Computed values

L12 AgAu3 (Pm-3m, no. 221), neutral Au_Ag, 32-atom cell by r2SCAN → mean outward shift of the defect site's first shell of neighbours 0.006 Å, largest shift of a host atom 0.006 Å
LiS6Ti3 (P-3m1, no. 164), neutral Li_S (site 3 of 3), 40-atom cell by PBE+D3(BJ) → mean outward shift of the defect site's first shell of neighbours 0.186 Å, largest shift of a host atom 0.350 Å
WSiC2 (P3m1), neutral C vacancy (next to 1 Si and 3 W), 36-atom cell by PBEsol → mean outward shift of the defect site's first shell of neighbours 0.049 Å, largest shift of a host atom 0.500 Å
AlGa3In2Sb6 (P1, no. 1), neutral Vac_In (site 2 of 2), 24-atom cell by PBE → mean outward shift of the defect site's first shell of neighbours -0.369 Å, largest shift of a host atom 0.496 Å